DFT results

SCAN run on MgYNO [P4/mmm] (remark: doubtful) finished: directionally averaged hole effective mass (harmonic mean) = 0.364 m0
PET-OMat-S (machine-learned potential) run on Ba₂CaSe₃ [P-3m1] finished: cell volume per atom = 33.5 A^3/atom
hybrid DFT (HSE06) run on TiTaNb₆ [Amm2], constrained to the TiTaW₆ lattice finished: DOS within ~0.2 eV of E_F = 1.022 states/eV per atom
DFT (r2SCAN) run on stannite Cu₂CdSiTe₄ (remark: without LO-TO splitting) finished: top zone-centre optical mode = 350 cm^-1